r²SCAN gives HfMoGe (space group Pnma) (+0.5% axial strain in the [010] direction) a minimum optical phonon frequency ω_min at the Γ point (imaginary modes negative) of 85.68 cm⁻¹.

HSE predicts that Cu2ZnSiS2Te2 (space group C2) (under biaxial strain of +1.5% in the (001) plane) has a minimum optical phonon frequency ω_min at the Γ point (imaginary modes negative) of 66.93 cm⁻¹.